r2SCAN meta-GGA run on Mn6 Mo2 W1 (Fmmm) (remark: doubtful) finished: total magnetic moment per atom = 1.64 μB/atom
LDA (VWN) run on Co2 Nb1 Ru1 (P4/mmm), lattice fixed to that of VRuCo2 finished: total magnetic moment per atom = 0.00 μB/atom
HSE03 run on Ag1 Cu1 Mn2 O4 (P-6m2) (remark: not the ground state) finished: total magnetic moment per atom = 1.00 μB/atom
r²SCAN+rVV10 run on Pt2 Se4 Te2 Ti1 (P-3m1) finished: total magnetic moment per atom = 0.03 μB/atom
DFT-LDA run on MnRh2 (C2/m) (remark: not the ground state) finished: total magnetic moment per atom = 0.91 μB/atom
r2SCAN meta-GGA run on Pr1 Pt5 (Cmmm) finished: total magnetic moment per atom = 0.34 μB/atom
TASK run on Ba2LaRuO6 (R-3), +2% uniaxial strain along [0001], other dimensions held (remark: not the ground state) finished: total magnetic moment per atom = 0.30 μB/atom
HSE06 hybrid DFT run on Co2Pd3Pt3 (Fmmm) finished: total magnetic moment per atom = 0.89 μB/atom
vdW-DF-cx run on Mn1 Pt8 (I4/mmm), sheared by +4.5% between the [100] and [001] axes finished: total magnetic moment per atom = 0.49 μB/atom
mBEEF run on Cu1 Ni2 (P-3m1) finished: total magnetic moment per atom = 0.45 μB/atom
r2SCAN meta-GGA run on Au7 Fe1 (Fm-3m) (remark: not the ground state) finished: total magnetic moment per atom = 0.41 μB/atom
DFT (PBEsol) run on Ag2 Cr1 S4 Ti1 (P2/m) (remark: doubtful: a reported test of magnetic order or of stability may not show what is said of it) finished: total magnetic moment per atom = 0.27 μB/atom
PBEsol+U run on Au1 Cr1 S2 (R-3m), +2% equibiaxial strain in (10-10) finished: total magnetic moment per atom = 0.00 μB/atom
optB88-vdW run on Cr1 Cu3 Te4 (P-43m) finished: total magnetic moment per atom = 0.13 μB/atom
HSE06 hybrid DFT run on FeIr2Cd3 (P4/mmm), on the lattice of FeIr2Al3 finished: total magnetic moment per atom = 0.51 μB/atom
TM run on Al1 Ni2 Si1 (Fm-3m), lattice fixed to that of Ru2AlSi finished: total magnetic moment per atom = 0.00 μB/atom